Simulation summary

Calculations on a Sc2IrCo(110) slab (space group Fm-3m) (11.1 Å slab) with PET-OMat-S (machine-learned potential) yield a surface energy of 1.68 J/m².
Calculations on a Zr2PtSi2(100) slab (space group Immm) (7.6 Å slab) with r2SCAN+SOC (remark: doubtful: it includes the strain energy of another functional's geometry) yield a surface energy of 2.33 J/m².
Calculations on a Mg3BN3(0001) slab (space group P6_3/m) (11.2 Å slab) with PET-OMat-S (machine-learned potential) yield a surface energy of 0.63 J/m².
Calculations on the (10-10) surface of ScCo2 (space group P63/mmc) (12.4 Å film) with r2SCAN yield a surface energy of 1.89 J/m².